## amorphous WO3 with 4.1 OH/nm² (model of the native oxide on W), reaction [C2H5O]* + MoO2Cl2 → Cl* + [C2H5O]MoO2Cl at a full inhibitor layer of ethanol (bound by EtOH + OH* → C2H5O* + H2O; 3.4 per nm²), less one molecule per cell,, 1.46 nm² cell
ωB97M-V//r²SCAN+rVV10 results
remark: not checked against measurements; one patch of a glass that a learned potential made
ΔE, separated reactants → adsorbed products: -0.54 eV
energy of the separated products relative to the separated reactants: 0.37 eV

## unpassivated W(110) surface, reaction MoO2Cl2 → MoO2Cl* + Cl* (dissociative adsorption), 1.13 nm² cell
rev-vdW-DF2//r²SCAN+rVV10 results
remark: not checked against measurements
reaction energy with the separated reactants as the zero of energy, to the product: -4.58 eV
reaction energy relative to the separated reactants, product at the best site found: -5.06 eV

## Cl-terminated Si(001)-(2×1), reaction H2(g) + Cl* → H* + HCl(g) (exchange with a surface group; the two bonds swap partners) at a surface Ge atom next to Si, 2.36 nm² cell
RPBE//r²SCAN+rVV10 results
remark: not checked against measurements; other bonds change too
overall reaction energy, from separated reactants to separated products: 0.31 eV
reaction energy ΔE, separated reactants → adsorbed products (before desorption): 0.35 eV
desorption energy of the gaseous product: -0.04 eV

## CCHCH2CCCHCHC(ads) → CCH2CHC(ads) + CCHCHC(ads) on Ru(0001)
r²SCAN+rVV10//rev-vdW-DF2 results
remark: not checked against measurements
surface reaction energy ΔE, each adsorbate in its own cell: -0.59 eV

## reaction Mo(cyclo[C(CH2)CHCHCHCHCH])(PhMe)* → Mo(PhMe)* + cyclo[C(CH2)CHCHCHCHCH]* on Mo(110)
RPBE//rev-vdW-DF2 results
remark: this method puts whole depositions too far uphill
surface reaction energy ΔE, each adsorbate in its own cell: -0.74 eV

## bare cubic TaN(100), distorted, reaction MoO2Cl2 → MoO2Cl* + Cl*, 1.54 nm² cell
RPBE//r²SCAN+rVV10 results
remark: not checked against measurements; a structure isn't fully relaxed; its electronic state is in doubt; the ideal slab's distortion is peculiar to this cell; the product is barely a minimum
ΔE, separated reactants → adsorbed products: -3.13 eV

## SiCl2N(C(CH3)(NCH3))(CH3)* + Cl* formation from SiCl3N(C(CH3)(NCH3))(CH3)* on (110)-oriented, Ru/Si-terminated RuSi in its CsCl-type phase
rev-vdW-DF2 results
remark: not checked against measurements; an adsorbed state has a lower form, perhaps behind a barrier; a lower, chelated state may have been missed
surface reaction energy ΔE, each adsorbate in its own cell: -1.33 eV

## clean (111) facet of Pt, reaction Ru(tmm)(CO)3 → Ru(tmm)(CO)2* + CO* (Ru(tmm)(CO)3 = tricarbonyl(trimethylenemethane)ruthenium) at a full inhibitor layer of ethanol (bound by EtOH → C2H5O* + ½ H2; 4.2 per nm²), less one molecule per cell,, 1.67 nm² cell
r²SCAN+rVV10 results
remark: not checked against measurements
ΔE, separated reactants → adsorbed products: -0.66 eV